Calculated properties

CoFe₆ (I4/mmm, no. 139); EAM (force field); min. optical phonon freq. at Γ (imag. as negative) 123.9 cm⁻¹
YScIn2N4 (P4mm); GGA-PBEsol; min. optical phonon freq. at Γ (imag. as negative) 86.54 cm⁻¹